Calculated properties

Si(100)-(2×1), with one Cl on each dimer atom, etch step (*Ge)2(*GeCl)SiCl + HCl(g) → (*Ge)(*GeCl)SiCl2 + *GeH (HCl breaking the Si-Ge back bond; Ge in place of three of the site's Si neighbours), 1.18 nm² cell
functional: rev-vdW-DF2//r²SCAN+rVV10
remark: r2SCAN+rVV10 missed its lab check on barriers; a higher saddle may lie on the way
E_a (from the adsorbed state): 1.59 eV
relative TS energy (separated reactants = 0): 1.42 eV
reverse barrier: 1.20 eV
overall activation energy (maximum energy increase from any state to any subsequent state): 1.59 eV